Within PBE, SrPbO2 (No. 123) is found to have an enthalpy of formation of -1.87 eV/atom.
Within PBEsol, Pb3HfZr2O9 (No. 65) (remark: doubtful) is found to have an effective mass of electrons of 0.27 m_0.